First-principles data

Crystal, Case, Method, N↑ − N↓ summed over all Mn atoms [electrons], N↑ − N↓ summed over all O atoms [electrons], N↑ − N↓ summed over all Zr atoms [electrons]
m-ZrO2, "manganese incorporated on the zirconium sublattice (MnZr), q = -1, S = 2, approximate C1 symmetry", r2SCAN on HSE06 geometries, 3.79, 0.15, 0.05